## β-Si3N4, carbon at the nitrogen position paired with carbon at the silicon position, Cs-symmetric defect, net charge 0
PBEsol at r²SCAN's lattice results
⟨d(C–N)⟩ over 3 N neighbours of the defect C closest to N: 1.535 angstrom
length of the defect's C-C bond: 1.541 angstrom